DFT results

Formula	Space group	Theory	Remark	Result
scandium trialuminide (100)/MgSe₂ (100) interface	-	r2SCAN+rVV10 with HSE06 band edges	this method failed a lab check: a barrier's change between two metals on one substrate	electron injection barrier 2.01 eV; hole injection barrier 0.658 eV
yttrium scandate (100) with an InGaSb₂ (100) [zincblende (110)] overlayer	-	r2SCAN+rVV10	-	work of separation 0.698 J/m^2; shortest nearest-neighbor distance across the interface 1.87 Å; interface dipole (ID) 0.876 eV
Fm-3m Pt(110) on P-43m Cu3VSe4(110), fit 2	-	r2SCAN+rVV10	this method failed a lab check: work of separation	work of separation 2.29 J/m^2
Zr₅N₂	C2/c, no. 15	DFT (r2SCAN)	-	incompressibility 153 GPa
rubidium chloride (100) with an AuZn (110) overlayer	-	r2SCAN+rVV10	this method failed a lab check: work of separation	work of separation 0.381 J/m^2
gallium(III) selenide (010) with a platinum silicide (101) overlayer	-	r2SCAN+rVV10	-	shortest nearest-neighbor distance across the interface 2.44 Å; interface dipole (ID) 0.200 eV
NiGeTeO₆ (0001) surface	P312, no. 149	r2SCAN+U	may be polar	specific surface energy 2.06 J/m^2
MgB₉N (10-11) on top of RbAgO (110)	-	r2SCAN+rVV10 with HSE06 band edges	-	Ev(MgB₉N) - Ev(RbAgO) 1.93 eV; Ec(MgB₉N) - Ec(RbAgO) 1.40 eV